Computed values

With HSE, we obtain for monoclinic ordered Hf0.75Ti0.25O2 [No. 12] (cell parameters taken from Hf3ZrO8) (remark: without LO-TO splitting) a highest optical phonon frequency at Γ of 754 cm⁻¹.
With r²SCAN, we obtain for monoclinic LaGaSe2 (lanthanum gallium selenide) [No. 11] a CBM effective mass of 0.54 m0.
With PBEsol+D3(BJ), we obtain for hexagonal AuAlS2 (gold aluminum sulfide) [No. 194] a C13 of 59.16 GPa, a C33 of 382.5 GPa, a C44 of 9.75 GPa and an isotropic Poisson ratio (VRH) of 0.351.
Calculations on monoclinic K3YLu2Te6 (potassium yttrium lutetium telluride) [No. 12] with SevenNet-0 (machine-learned potential) yield a formation energy of -1.39 eV/atom.
With HSE, we obtain for orthorhombic Co4ZrTaSi4 (cobalt zirconium tantalum silicide) [No. 65] (-1.6% (001) biaxial strain) a theoretical bandgap energy of 0.00 eV.
Calculations on LaAuAl [P-62m] with SevenNet-0 (machine-learned potential) (remark: without LO-TO splitting) yield a highest optical phonon frequency at Γ of 249 cm⁻¹.
With r2SCAN+SOC, we obtain for VMn2Si [Fm-3m] (at 7.5 GPa) a theoretical bandgap energy of 0.00 eV.
With optB88-vdW, we obtain for rhombohedral C2Ge5HfSi6 [No. 160] a N(E) within ~0.4 eV of E_F of 0.132 states/eV per atom.
Calculations on D022 Al3Ta [No. 139] (biaxially strained by +2% in the (001) plane, cell otherwise fixed) with BEEF-vdW (remark: without LO-TO splitting) yield a highest optical phonon frequency at Γ of 323 cm⁻¹.
With r2SCAN+rVV10, we obtain for tetragonal CuKNa4O2Se [No. 123] a theoretical bandgap energy of 1.88 eV.
Calculations on tetragonal AlBO4Zn [No. 82] (at 8 GPa) with vdW-DF3-opt1 yield a theoretical bandgap energy of 4.30 eV.
Calculations on tetragonal CaScSe2 (calcium scandium selenide) [No. 123] with MACE-MPA-0 (machine-learned potential) yield an incompressibility of 59 GPa.